With vdW-DF3-opt1, we obtain for alpha-N in Pa-3 (at 3 GPa) (remark: doubtful: the result may have an error that comes from the set-up or the analysis) a minimum optical phonon frequency ω_min at the Γ point (imaginary modes negative) of 30.62 cm-1.

With PBEsol, we obtain for NaGeAs in P63mc, No. 186 a minimum optical phonon frequency ω_min at the Γ point (imaginary modes negative) of 40.14 cm-1, an orientation-averaged phonon thermal conductivity at room temperature of 3.325 W m⁻¹ K⁻¹, a κL perpendicular to c at room temperature of 4.208 W m⁻¹ K⁻¹, a c-axis κ_lat at room temperature of 1.557 W m⁻¹ K⁻¹ and a direction-averaged lattice contribution to the thermal conductivity at room temperature with every element isotopically pure of 3.378 W m⁻¹ K⁻¹.

With PET-OMat-S (machine-learned potential), we obtain for Rb2MoCl4Br2 in I4/mmm, No. 139 (fixed Cs2MoCl4Br2 cell) a minimum optical phonon frequency ω_min at the Γ point (imaginary modes negative) of -25.40 cm-1.

With vdW-DF2, we obtain for InSiTe3 in P-31m, No. 162 a minimum optical phonon frequency ω_min at the Γ point (imaginary modes negative) of 30.63 cm-1.

Calculations on Pd2CuSn4 in R-3m (+1.6% biaxial strain in the (10-10) plane, other dimensions held) with MACE-MPA-0 (machine-learned potential) yield a minimum optical phonon frequency ω_min at the Γ point (imaginary modes negative) of 43.55 cm-1.

Calculations on Ca4O3F2 in C2/m, No. 12 with PET-OMAD-S (machine-learned potential) yield a minimum optical phonon frequency ω_min at the Γ point (imaginary modes negative) of 129.7 cm-1, an orientation-averaged phonon thermal conductivity at room temperature of 6.120 W m⁻¹ K⁻¹ and a direction-averaged lattice contribution to the thermal conductivity at room temperature with every element isotopically pure of 6.163 W m⁻¹ K⁻¹.

Calculations on CdHgZnSe3 in Pmm2 with PET-OMat-S (machine-learned potential) yield a minimum optical phonon frequency ω_min at the Γ point (imaginary modes negative) of 23.68 cm-1, an orientation-averaged phonon thermal conductivity at room temperature of 1.514 W m⁻¹ K⁻¹ and a direction-averaged lattice contribution to the thermal conductivity at room temperature with every element isotopically pure of 1.523 W m⁻¹ K⁻¹.

Calculations on Sc2ZrGaC in P4/mmm, No. 123 (fixed Sc2TiGaC cell) with BEEF-vdW yield a minimum optical phonon frequency ω_min at the Γ point (imaginary modes negative) of 135.1 cm-1.